Computed values

r²SCAN with half a core hole predicts that an O atom (of a hydroxyl; neighbours Ga at 2.00 Å (which has 6 O), Ga at 2.00 Å (5 O), Ga at 2.32 Å (5 O); H at 1.006 Å; 1.01 Å from the defect) at interstitial H (charge +1; as a hydroxyl; nearest metals Ga at 2.4 Å, Ga at 2.5 Å, Ga at 2.6 Å, Ga at 2.6 Å and Ga at 2.7 Å) in a-Ga2O3 (remark: such values missed their lab check; a learned potential made the glass) has an E_onset(with defect) − E_onset(without defect) for the same atom's O K-edge absorption of 0.85 eV and a defect-induced shift of the same atom's O K-edge absorption centroid of 0.82 eV.